Computed values

Q: What does r2SCAN meta-GGA give for the Hf$_{2}$Zn (101) surface (No. 139) (outermost layer Hf, subsurface Hf and, on the other side, outermost layer Zn, subsurface Hf)?
A: The mean surface energy is 2.09 J/m² and the mean tensile surface stress averaged over directions is 2.4 N/m.

Q: What does r2SCAN+rVV10 with HSE06 band edges give for a substitutional Pr impurity at the Sc site ($\mathrm{Pr_{Sc}}$) in Sc$_{2}$TeS$_{2}$ (No. 71) (at the chemical potential limit most favorable to the defect)?
A: The formation energy with Fermi level in mid gap is 0.99 eV.

Task: estimate the DD-RSH-CAM result for O vacancy in Sn6SiO8 (F-43m) (site 16e at 0.9 0.9 0.9) (remark: The perfect crystal gains by a distortion that a defect or a carrier set off in another calculation, so it is probably unstable at 0 K, and these numbers are for the undistorted form).
Answer: transition level above valence band (+2/+1) 1.17 eV, transition level below conduction band (+2/+1) 1.52 eV, transition level above valence band (+1/0) 1.43 eV, transition level below conduction band (+1/0) 1.27 eV, transition level above valence band (0/-1) 2.20 eV and transition level below conduction band (0/-1) 0.49 eV

Q: What does r2SCAN+rVV10 with HSE06 band edges give for a vacant Cd site ($\mathrm{Va_{Cd}}$) in Cd$_{3}$Se$_{2}$S (No. 9) (Wyckoff position 4a (0.02, 0.42, 0.01))?
A: The transition level above valence band (-1/-2) is 1.04 eV and the transition level below conduction band (-1/-2) is 0.65 eV.